We ran B3LYP-D4/C-PCM on the third transition state in the aqueous cleavage of the B-O bond of B(OH)F-OSi(OH)3 (a cluster model of borosilicate glass) by H3PO4 (3 further explicit waters, etchant at 1 mol/L, associative path; at this point: B-O breaks) and found that its B(central)–O(leaving) bond length is 2.081 Å and its imaginary frequency magnitude is 123 cm^-1.
When the first saddle point along the B–O bond-breaking path for B(OH)₂-OB(OH)₂ (B₂O₃ cluster model) + HF + H₃O⁺ in water (3 further explicit waters, etchant at 1 mol/L, its parts already together, associative path; at this point: B-F forms and 3 H transfers) is calculated with B3LYP-D4/C-PCM, the B(central)–O(leaving) bond length is 1.396 Å, the imaginary frequency magnitude is 398 cm^-1, the B-F distance (forming bond) is 1.909 Å and the forming bond–leaving group bond angle is 99 °.